First-principles data

rev-vdW-DF2 predicts that the reaction Ti(CH3CH(CH3)O)4(g) + 1/2 [AlI3]2(g) + 7/2 H2(g) → TiAl(s) + 4 CH3CH(CH3)OH(g) + 3 HI(g) (remark: this method missed its lab check, putting depositions too far uphill) has a ΔEel for the reaction of 6.68 eV, a reaction Gibbs energy at 200 °C with all gaseous species at partial pressures of 1 bar of 5.18 eV, a reaction Gibbs energy at 300 °C with all gaseous species at partial pressures of 1 bar of 4.82 eV and a reaction Gibbs energy at 400 °C with all gaseous species at partial pressures of 1 bar of 4.49 eV.
RPBE predicts that interstitial boron in fcc Rh (minimum-energy geometry along the jump path) (remark: the same calculation in PBEsol missed its lab check) has a trace of the relaxation volume tensor of 9.0 Å^3.
RPBE ΔSCF on r2SCAN+rVV10 geometries predicts that a Br atom (bonded to Hf, and to Mo of the surface; one of 2 alike) of intact adsorbed HfBr4 on bare Mo(110) (coverage 0.89 per nm²) (remark: its lab check passed, but had no case like this; partly dissociated, with a bond stretched by over 18%) has a binding energy of the Br 3d5/2 photoemission line (zero at the Fermi level, calibrated using one measured line) of 69.57 eV.
HSE06 on r2SCAN geometries gives an O atom (bonded to 2 Ga and 1 Zn; 3.75 Å from the defect) at interstitial H (charge +1; as a hydroxyl; nearest metals Ga at 2.4 Å, Zn at 2.4 Å, Ga at 2.6 Å, Ga at 3.1 Å and Ga at 3.2 Å) in a-GaZnO (Ga:Zn = 5:1) (remark: such values missed their lab check; a learned potential made the glass) a ¹⁷O quadrupole coupling constant (C_Q) of 5.54 MHz.